Relaxed structures from a DFT study of the gas-phase oxidative addition Ir(C2H4)(acac) + SiH2Cl2 → IrH(SiHCl2)(C2H4)(acac); acac: acetylacetonate

They can include metastable forms and fragments. Learned potentials proposed many of the starting structures.

A free molecule (7 C, 2 Cl, 13 H, 1 Ir, 2 O and 1 Si atoms, singlet), relaxed in ωB97X-D3(BJ):
26
pbc="F F F"
Ir 0.538 0.093 1.063
C 0.647 -1.156 2.77
H 0.785 -2.179 2.401
H 1.382 -0.821 3.507
C -0.628 -0.563 2.727
H -1.472 -1.115 2.303
H -0.9 0.212 3.448
C -1.751 -2.362 -1.726
H -2.739 -2.211 -1.264
H -1.376 -3.338 -1.382
H -1.856 -2.373 -2.819
C -0.819 -1.281 -1.244
O -0.646 -1.253 0.021
C -0.229 -0.408 -2.171
H -0.487 -0.547 -3.22
C 0.672 0.625 -1.868
C 1.226 1.483 -2.975
H 2.325 1.442 -2.944
H 0.933 2.528 -2.793
H 0.872 1.171 -3.966
O 1.1 0.937 -0.704
Cl 0.814 2.303 3.986
Si 0.349 2.134 1.978
H 1.098 3.21 1.299
Cl -1.639 2.706 1.834
H 1.799 0.76 1.742
